A neutral tin monovacancy in K1 Sb1 Sn1 in P6$_{3}$mc (Sn-rich conditions) was studied in r²SCAN+rVV10, where its formation energy E$_{f}$ equals 1.80 eV.
A neutral cadmium monovacancy in Cd4 S1 Se1 Te2 in I$\bar{4}$ (Cd-rich conditions) was studied in r²SCAN+rVV10, where its formation energy E$_{f}$ equals 2.91 eV.
Within r2SCAN meta-GGA, a neutral gallium monovacancy in Ca1 Ga2 P2 in P6$_{3}$/mmc (Ga-rich conditions) is found to have a formation energy E$_{f}$ of 2.20 eV.
Within r2SCAN meta-GGA, a neutral oxygen monovacancy in Bi1 O9 Ta3 in Pnma (O-rich conditions) is found to have a formation energy E$_{f}$ of 4.58 eV.
Within r²SCAN+rVV10, a neutral Mo vacancy in Mo2Te3Se in P3m1 (Mo-rich) is found to have a formation energy E$_{f}$ of 4.02 eV.
Within r2SCAN meta-GGA, a neutral calcium monovacancy in As1 Au3 Ca2 in Cmce (Ca-rich conditions) is found to have a formation energy E$_{f}$ of 3.08 eV.
A neutral terbium monovacancy in Pt4 Si4 Tb3 in Immm (Tb-rich conditions) was studied in r2SCAN meta-GGA, where its formation energy E$_{f}$ equals 4.05 eV.
Within r2SCAN meta-GGA, a neutral magnesium monovacancy in Au2 Mg5 in Ibam (Mg-rich conditions) is found to have a formation energy E$_{f}$ of 1.02 eV.